Calculated properties

CdPdLa [P31m, trigonal], neutral Cd-on-La antisite defect (Cd_La), 27-atom cell
functional: hybrid DFT (HSE06)
density of states within about 0.4 eV of the Fermi level: 0.569 states/eV per atom

Cd₄MgSe₂Te₃ [Cm, monoclinic], (0 1 0) face, 8.9 Å film
functional: HISS
calculated smallest direct gap: 2.709 eV

SiP, freestanding sheet
functional: hybrid DFT (HSE06)
calculated widest gap near the Fermi level: 2.126 eV
calculated gap between filled and empty levels: 2.126 eV

Nb2WMoSe8 [P3m1], neutral Se vacancy (site 4 of 8), 36-atom cell
functional: rVV10
density of states within about 0.4 eV of the Fermi level: 0.452 states/eV per atom

Ni₃Fe₇ [C2/m, monoclinic]
functional: DFT (PBEsol)
remark: without LO-TO splitting
top optical phonon: 327 cm-1

Zr3MnAl3Si2 [P-62m], (10-10) surface, 11.4 Å film
functional: DFT (r2SCAN)
calculated band gap: 0.00 eV

Sn₆Ru₄Gd [I4̄2m, tetragonal]
functional: HISS
calculated band gap: 0.00 eV

ScAl2N3 [P-6m2], neutral Al vacancy (site 3 of 3), 48-atom cell
functional: DFT (r2SCAN)
mean outward shift of the defect site's first shell of neighbours: 0.279 Å
largest shift of a host atom: 0.296 Å

SnAu₂SrSeS₃ [P1, triclinic]
functional: DFT (r2SCAN)
hole mass (harmonic mean over directions): 0.720 m_e

Hg₃Cd₃S₅Te [P3m1, trigonal], neutral Te interstitial (Teᵢ), 36-atom cell, from the pure elements
functional: DFT (PBEsol)
defect formation energy: 1.55 eV

Pd2Al [Pnma], Cd substituting for Al, 1 in 8
functional: DFT (PBEsol)
lattice constant a: 5.403 Å
lattice constant b: 4.087 Å
lattice constant c: 7.818 Å
mean distance from the doped site to its 10 nearest neighbours: 2.734 Å
change in volume per atom: 1.743 %

ThCr2Si2-type Co₂RbSe₂
functional: HSE03
net moment: 1.00 μB/atom

Fe₄YSi₂ [P4₂/mnm, tetragonal]
functional: PET-OMat-S (machine-learned potential)
energy of formation: -0.46 eV/atom

Ta3Cu2Al3 [P3m1], (11-20) surface, 6.5 Å film
functional: PET-OMAD-S (machine-learned potential)
surface energy: 1.75 J/m2

CsRb2MgBr5 [Immm]
functional: DFT (PBEsol)
calculated band gap: 3.78 eV

HgCdSeTe [Pmc2₁, orthorhombic], (0 1 0) face, 7.7 Å film
functional: HISS
calculated band gap: 1.79 eV